DFT results

With r2SCAN+rVV10, we obtain for Bi1 Ca1 Mg2 P1 (P3m1, No. 156) (remark: without LO-TO splitting) a highest zone-center phonon frequency of 299 cm⁻¹.
With r²SCAN, we obtain for CaB2S4 (Pbcn) (remark: without LO-TO splitting) a highest zone-center phonon frequency of 1003 cm⁻¹.